Crystal  Symmetry  System  Method  Remark  Result
tetragonal Al₃NiPt₄Y₂  P-4m2  neutral vacancy on the platinum sublattice (site 3 of 3), 30-atom cell  PBEsol  -  DOS within ~0.4 eV of E_F 0.540 states/eV per atom
trigonal Ag₃CoCu₂ (11-20)  P3m1  5.4 Å film  HSE06  -  work function Φ 4.0 eV
orthorhombic Ca₂MgPt₂ (100)  Immm  6.4 Å film  PBEsol  -  DOS within ~0.2 eV of E_F 0.489 states/eV per atom
hexagonal Pt₂Sn₃  P6₃/mmc  germanium substituting for platinum, 25% Ge  LDA  -  DOS within ~0.4 eV of E_F 0.402 states/eV per atom
tetragonal MoO₆V₂ (101)  P4₂/mnm  8.1 Å film  HISS  doubtful: it includes the strain energy of another functional's geometry  E_surf 0.6 J/m^2
Sc2ZrNiAu2Al3  Amm2  -  MS1  -  DOS within ~0.2 eV of E_F 0.417 states/eV per atom
tetragonal AgBaPb₆  P4/mmm  -  BEEF-vdW  -  DOS within ~0.4 eV of E_F 0.403 states/eV per atom
B-ditantalum pentoxide  C2/c  indium substituting for tantalum, 1 in 8  PBE0  -  computed ε(lowest unoccupied) − ε(highest occupied) 2.718 eV; cell spin magnetic moment 2 μB; maximum spin magnetic moment on a single atom 0.815 μB
Sc3RhAl3Sn2  P-62m  (10-10) surface, 18.0 Å film  r2SCAN  -  work function Φ 3.8 eV
cubic CrFe₁₆Mo₃Rh₄  P-43m  -  PBEsol  doubtful  DOS within ~0.4 eV of E_F 0.989 states/eV per atom; spin polarisation in the vicinity of the Fermi level 11.20 %; maximum spin magnetic moment on a single atom 2.226 μB; energy relative to the composition-weighted average of CrFe₄Rh and MoFe₄Rh in their F-43m forms 1.116 meV per atom
monoclinic WAs₂ (tungsten diarsenide)  C2/m  gold substituting for tungsten, 1 in 12  HSE06  doubtful: it includes the strain energy of another functional's geometry  energy of substitution 2.2 eV
tetragonal Ba₃O₉Ta₂Zr  P4/mmm  nitrogen substituting for oxygen (site 2 of 4), 1 in 18  r2SCAN  -  energy of substitution 2.5 eV